Formula; Symmetry; Method; Result
(114)-oriented TiPt₂Zn surface; I4/mmm, no. 139; r²SCAN; work function 4.40 eV
(101̄2)-oriented gallium borate surface; P6₃22, no. 182; r²SCAN; surface energy 0.80 J/m²